Simulation summary

* Pb3MgSe2Te2 (R3m, no. 160), +2% biaxial strain parallel to (10-10): DSH+SOC calculated band gap 0.35 eV
* Ga2BiSbO8 (Cmmm, no. 65): BEEF-vdW (remark: doubtful: the gap is so narrow that the bands may be crossed or inverted) calculated band gap 0.11 eV
* Sr5Al (R32): hybrid DFT (HSE06) calculated band gap 0.00 eV
* InAlN2 (R3m), +1.6% biaxial strain in the (10-10) plane, other dimensions held: evGW0@r²SCAN calculated band gap 1.69 eV [measured: Al0.5In0.5N (alloy, wurtzite, P63mc): optical gap 2.56 eV (film, sputtered on sapphire, degenerate n-type 10^20-10^21 cm-3, Burstein-Moss shifted)]
* potassium orthovanadate (I-42m, no. 121): r²SCANh calculated band gap 4.98 eV
* dititanium nitride (P63/mmc, no. 194): HSE12s+SOC calculated band gap 0.00 eV
* Ba2Te2SeS (P1, no. 1), +2.4% biaxial strain parallel to (001): GW (G0W0 from r²SCAN) calculated band gap 2.04 eV
* PbCd3Se3Te (Pmm2, no. 25), -1.5% biaxial strain parallel to (010): DFT (r2SCAN) calculated band gap 1.75 eV
* HfTiS2Se2 (P3m1, no. 156): hybrid DFT (HSE06) calculated band gap 0.75 eV
* MgCd2Zn3Se6 (Cm): DFT (r2SCAN) calculated band gap 1.55 eV
* 27R-silicon carbide, -1% axial strain in the [0001] direction: hybrid DFT (HSE06) calculated band gap 2.91 eV [measured: unstrained SiC (6H, P63mc): band gap 2.86 eV (298 K, indirect)]
* Sc3In2GaN6 (P3m1): HISS calculated band gap 3.02 eV
* Cs2Rb2K3NaS4 (Fmm2, no. 42): DFT (PBEsol) calculated band gap 2.22 eV
* Cs4Sn3PbSb4 (P3m1, no. 156): r²SCANh calculated band gap 0.54 eV
* In4Al3Sb6As (R3m, no. 160): HSE12 calculated band gap 0.40 eV
* CsInTe2 (I-4m2, no. 119): DD-r²SCANH calculated band gap 1.74 eV [measured: CsInTe2 (I4/mcm): band gap 2.16 eV]